Simulation summary

formula & system & theory & remark & transition level above valence band of β-Ga2O3 (+2/0) [eV] & transition level below conduction band of β-Ga2O3 (+2/0) [eV] & transition level above valence band of amorphous SiO2 (+2/0) [eV] & transition level below conduction band of amorphous SiO2 (+2/0) [eV] \\
\hline
an O vacancy near the interface of amorphous SiO2 on β-Ga2O3(-201) & 1.0 Å into the β-Ga2O3 from interface 1, at a site bonded to 3 Ga + 1 Si & hybrid DFT (HSE06) & one site in one model; not converged with the cell's size; this method missed its lab check & 3.67 & 0.52 & 4.53 & 2.95 \\